When aqueous [Pt(NH2OH)(OH)(H2O)2]⁺ (square planar, singlet, ligand bound by 1 amine N, protonated at O on N; ligand, in any protonation state: hydroxylamine) is calculated with B3LYP-D4/C-PCM with no outer waters, the Pt–N(amine) bond length is 2.027 angstrom, the Pt–O distance to the hydroxido ligand is 1.990 angstrom, the shortest Pt–OH2 bond length is 2.088 angstrom and the longest Pt–O(H2O) bond is 2.101 angstrom.